{"compound": "4H-SiC", "system": "C-site S adjacent to C-site N, 4H polytype, charge 0, spin 1/2, on the hexagonal site of C and the quasi-cubic site of C, about Cs symmetry, nucleus: C with 4 Si at 1.88 to 1.89 Å, 3.56 Å from the atom with the most spin, mean of 2 alike", "method": "DFT-HSE06", "remark": "probably depends on the cell's size", "A(¹³C) principal value (smallest in magnitude) [MHz]": 26.8, "intermediate-magnitude principal value of the ¹³C hyperfine tensor [MHz]": 27.0, "principal ¹³C hyperfine coupling constant of largest magnitude [MHz]": 27.7, "core contribution to A_iso(¹³C) [MHz]": 0.74}
{"compound": "bixbyite In₂O₃", "system": "In-site Ga adjacent to O-site C, charge +3, spin 1/2, on the In site with 6 O at a mean 2.19 Å, about C1 symmetry, nucleus: C with 2 O at 1.27 Å and 1 Ga at 1.91 Å, part of the defect, 4.35 Å from the atom with the most spin", "method": "DFT-HSE06", "remark": "probably depends on the cell's size", "A(¹³C) principal value (smallest in magnitude) [MHz]": 11.2, "intermediate-magnitude principal value of the ¹³C hyperfine tensor [MHz]": 12.1, "principal ¹³C hyperfine coupling constant of largest magnitude [MHz]": 19.7, "core contribution to A_iso(¹³C) [MHz]": -2.05}
{"compound": "α-Al₂O₃", "system": "O-site F adjacent to O-site C, charge +1, spin 1, about C1 symmetry, nucleus: C with 4 Al at 1.93 to 2.10 Å, part of the defect and with the most spin", "method": "DFT-HSE06", "remark": "the ground state is unsure", "A(¹³C) principal value (smallest in magnitude) [MHz]": -48.9, "intermediate-magnitude principal value of the ¹³C hyperfine tensor [MHz]": 50.7, "principal ¹³C hyperfine coupling constant of largest magnitude [MHz]": 58.9, "core contribution to A_iso(¹³C) [MHz]": -77.4}
{"compound": "C", "space_group": "Fd-3m", "system": "Ni on C's site, charge 0, spin 1, about C3v symmetry, nucleus: C with 4 C at 1.53 to 1.55 Å, 3.85 Å from the atom with the most spin, mean of 3 alike", "method": "DFT-HSE06", "A(¹³C) principal value (smallest in magnitude) [MHz]": 6.49, "intermediate-magnitude principal value of the ¹³C hyperfine tensor [MHz]": 6.60, "principal ¹³C hyperfine coupling constant of largest magnitude [MHz]": 10.1, "core contribution to A_iso(¹³C) [MHz]": -1.01}
{"compound": "zinc-blende InP", "system": "In-site Cd adjacent to P-site C, charge -1, spin 1/2, about C3v symmetry, nucleus: C with 3 In at 2.23 Å, part of the defect and with the most spin", "method": "DFT-HSE06", "A(¹³C) principal value (smallest in magnitude) [MHz]": 21.9, "intermediate-magnitude principal value of the ¹³C hyperfine tensor [MHz]": 21.9, "principal ¹³C hyperfine coupling constant of largest magnitude [MHz]": 180, "core contribution to A_iso(¹³C) [MHz]": -64.7}
{"compound": "monoclinic HfO2", "space_group": "P21/c", "system": "C on O's site next to Y on Hf's site, charge +2, spin 1/2, on the O site with 3 Hf at a mean 2.08 Å, about C1 symmetry, nucleus: C with 2 O at 1.37 to 1.41 Å, 2 Hf at 2.30 to 2.52 Å and 1 Y at 2.66 Å, part of the defect and with the most spin", "method": "DFT-HSE06", "A(¹³C) principal value (smallest in magnitude) [MHz]": 22.2, "intermediate-magnitude principal value of the ¹³C hyperfine tensor [MHz]": 25.1, "principal ¹³C hyperfine coupling constant of largest magnitude [MHz]": 201, "core contribution to A_iso(¹³C) [MHz]": -65.5}